In3Ga2N3Sb2 (space group Imm2) | PBEsol | ΔEf -0.1 eV/atom
MnFe3CoNi3 (space group Imm2), on the lattice of MnFe3PtNi3 | optPBE-vdW | magnetic moment 1.7 Bohr magnetons per atom
VTi2Si3C6 (space group P3m1) | HSE06 | calculated band gap 0.0 eV
monoclinic Cu1 Hg1 Sc1 Te3 (space group Cm, #8) | MACE-MPA-0 (machine-learned potential) | ΔEf -0.5 eV/atom
rhombohedral Mn2 O6 Ti1 Zn1 (space group R3, #146), under biaxial strain of +0.75% in the (0001) plane | PBEsol | average volume per atom 10 A^3/atom
RbKZnSe (space group F-43m) | SevenNet-0 (machine-learned potential) (remark: without LO-TO splitting) | maximum zone-center phonon frequency (no LO-TO splitting) 96 cm⁻¹
Mn4FeAl5 (space group P4/mmm) | r2SCAN (remark: doubtful: it relaxed to a cell whose proportions differ from the given one's by over 8%) | DOS within ~0.2 eV of EF 0.487 states/eV per atom | spin polarization near the Fermi level -40.06 % | largest local spin magnetic moment μ_spin 2.828 Bohr magnetons
monoclinic Cd1 Mg2 O6 Sn3 (space group Cm, #8), shear strain of +4.5% between the [100] and [010] directions | vdW-DF2 | electron band mass 0.36 m_0
B2 VRu (space group Pm-3m), at 12 GPa | PBEsol | calculated band gap 0.0 eV; vs experimental value: VRu (CsCl type, Pm-3m) at ambient pressure: band gap 0 eV (a metal, no gap)
tetragonal Co2 Pt1 V1 (space group P4/mmm, #123) | r2SCAN (remark: doubtful) | longitudinal wave speed cL in a polycrystal 5.522 km/s | speed of sound (shear waves, polycrystal) 3.284 km/s | elastic-constant Debye temperature TD 467.4 K
trigonal Mo4 Ni1 Ru1 (space group P3m1, #156), pressurized to 10 GPa | vdW-DF-cx | DOS within ~0.2 eV of EF 0.943 states/eV per atom
cubic Ba3 Ge1 O5 (space group P-43m, #215) | HSE06 | calculated band gap 3.8 eV
Mg2ZnBN3 (space group P63/mmc) | HSE06 | average volume per atom 12 A^3/atom
monoclinic Ca1 Cd1 Nb4 O12 (space group C2/m, #12), uniaxial strain ε = -1.5% along [010] | PBEsol | calculated minimum direct energy gap 3.282 eV
orthorhombic Co1 Ni5 Pd1 (space group Imm2, #44) | PBEsol | DOS within ~0.2 eV of EF 1.391 states/eV per atom | spin polarization near the Fermi level -77.74 % | largest local spin magnetic moment μ_spin 1.800 Bohr magnetons
Cd2Mn2SSe3 (space group P1), +2.4% uniaxial strain along [001], other dimensions held | r2SCAN | electron band mass 0.19 m_0